Calculated properties

Within PBEsol on rescaled r2SCAN geometries (VASP), Si-site Sc at the (111) ISF in SiC (carborundum) (space group #216) (charge -1, relative to its site in the bulk on the polar fault's lower-energy side) (remark: not checked against measurements; uncertain by about 0.01 eV from the potential step across the fault) is found to have a relative energy of the site with local hexagonal stacking 0.3 Å from the fault midplane on the cation-face side of -0.107 eV and a site energy at 2.2 Å from the fault center toward the anion face (hexagonal stacking) of -0.003 eV. Al-site Ge at the (111) ISF in Al (aluminium) (space group #225) (relative to its site in the bulk) was studied in RPBE on rescaled r2SCAN geometries (VASP) (remark: not checked against measurements), where its E_seg (hexagonal stacking, 1.2 Å from the fault midplane) equals -0.063 eV and its relative energy of the site with local cubic stacking at a distance of 3.5 Å from the middle of the fault equals -0.006 eV. Sb-site Bi at the (111) ISF in InSb (indium monoantimonide) (space group #216) (charge 0, relative to its site in the bulk) was studied in PBEsol on rescaled r2SCAN geometries (VASP) (remark: not checked against measurements), where its site energy at 0.5 Å from the fault center toward the anion face (hexagonal stacking) equals -0.002 eV and its relative energy of the site with local hexagonal stacking 3.3 Å from the fault midplane on the cation-face side equals -0.005 eV. Within r2SCAN (VASP), germanium on an arsenic site at a coherent twin boundary (CTB) on (111) in BAs (boron monoarsenide) (space group #216) (a rotation twin, charge -1, relative to its site in the bulk on the polar fault's lower-energy side) (remark: not checked against measurements; uncertain by about 0.005 eV from the potential step across the fault) is found to have a relative energy of the site with local hexagonal stacking 1.1 Å from the fault midplane on the cation-face side of -0.013 eV, a site energy at 1.7 Å from the fault center toward the anion face (cubic stacking) of 0.024 eV, an E_site at d = 3.8 Å from the fault center (cation-face side, cubic layer) of -0.003 eV, a site energy at 4.5 Å from the fault center toward the anion face (cubic stacking) of 0.030 eV and an E_site at d = 6.6 Å from the fault center (cation-face side, cubic layer) of -0.001 eV.